Formula  Theory  Remark  Energy of adsorption from the free atom (negative for stable adsorption) [eV]
aluminum adatom on platinum (100)  PBEsol  the same calculation in r2SCAN+rVV10 missed its lab check on metal adatoms  -6.336
single W adatom on the W/Ta(110) surface alloy with 25% W in the top layer  r2SCAN+rVV10  this method missed its lab check on metal adatoms; the added element's arrangement is assumed  -6.861
a single Mg adatom on monolayer WSe2  HSE06+D3(BJ)//r2SCAN+rVV10  the same calculation in r2SCAN+rVV10 missed its lab check on metal adatoms; D3's coefficients switch near this geometry  -0.414
lone Zn atom adsorbed on Cl-covered Si(100)-2×1 (two Cl per dimer, one on each Si atom)  rev-vdW-DF2  the same calculation in r2SCAN+rVV10 missed its lab check on metal adatoms  -0.184